Calculated properties

Au6InGe2 (C2/m) was studied in r²SCAN, where its C_abs/V of a small sphere in water (400–700 nm) equals 12 μm²/μm³ and its C_abs/V of a small sphere in water (700–1350 nm) equals 2.7 μm²/μm³.

Dy12Re5C15 (P-62m) was studied in r²SCAN, where its C_abs/V of a small sphere in water (400–700 nm) equals 12 μm²/μm³ and its C_abs/V of a small sphere in water (700–1350 nm) equals 4.3 μm²/μm³.

Within r²SCAN+rVV10, La6GeSe5 (C2/m) is found to have a C_abs/V of a small sphere in water (400–700 nm) of 18 μm²/μm³ and a C_abs/V of a small sphere in water (700–1350 nm) of 22 μm²/μm³.

Within r²SCAN, TiVWAl intermetallic (F-43m) is found to have a C_abs/V of a small sphere in water (400–700 nm) of 10 μm²/μm³ and a C_abs/V of a small sphere in water (700–1350 nm) of 3.6 μm²/μm³.

Sc3Ni4As4 (Immm) was studied in r²SCAN, where its C_abs/V of a small sphere in water (400–700 nm) equals 14 μm²/μm³ and its C_abs/V of a small sphere in water (700–1350 nm) equals 4.9 μm²/μm³.

Within r²SCAN, ScZrCoCu intermetallic (F-43m) is found to have a C_abs/V of a small sphere in water (400–700 nm) of 18 μm²/μm³ and a C_abs/V of a small sphere in water (700–1350 nm) of 7.3 μm²/μm³.

TbNiAl (P-62m) was studied in r²SCAN, where its C_abs/V of a small sphere in water (400–700 nm) equals 15 μm²/μm³ and its C_abs/V of a small sphere in water (700–1350 nm) equals 6.3 μm²/μm³.

the lithium neodymium germanide LiNdGe2 (Pnma) was studied in r²SCAN, where its C_abs/V of a small sphere in water (400–700 nm) equals 11 μm²/μm³ and its C_abs/V of a small sphere in water (700–1350 nm) equals 5.0 μm²/μm³.

Within r²SCAN, La2ZrIr4Ge3 (P-4m2) is found to have a C_abs/V of a small sphere in water (400–700 nm) of 11 μm²/μm³ and a C_abs/V of a small sphere in water (700–1350 nm) of 6.0 μm²/μm³.

La3Bi2Te (Immm) was studied in r²SCAN+rVV10, where its C_abs/V of a small sphere in water (400–700 nm) equals 11 μm²/μm³ and its C_abs/V of a small sphere in water (700–1350 nm) equals 3.8 μm²/μm³.

Within r²SCAN, Ti3WMo2B4 (Amm2) is found to have a C_abs/V of a small sphere in water (400–700 nm) of 11 μm²/μm³ and a C_abs/V of a small sphere in water (700–1350 nm) of 4.2 μm²/μm³.

Within r²SCAN, YNi2Ir3 intermetallic (P6/mmm) is found to have a C_abs/V of a small sphere in water (400–700 nm) of 11 μm²/μm³ and a C_abs/V of a small sphere in water (700–1350 nm) of 3.2 μm²/μm³.